{"compound": "ordered Sc1.5Al0.5N(20-21) slab", "space_group": "P63/mmc", "method": "r2SCAN+rVV10", "E_surf [J m⁻²]": 1.71}
{"compound": "intermetallic Zr2CuGa3(20-1) slab", "space_group": "Cm", "method": "r2SCAN", "E_surf [J m⁻²]": 1.64}
{"compound": "Zn12SnGe5O24(10-1) slab", "space_group": "P1", "method": "r2SCAN", "E_surf [J m⁻²]": 1.04}
{"compound": "strontium magnesium platinum phosphide Sr7Mg16PtP16", "space_group": "Cm", "method": "r2SCANh", "total magnetic moment per atom [μB per atom]": 0.00}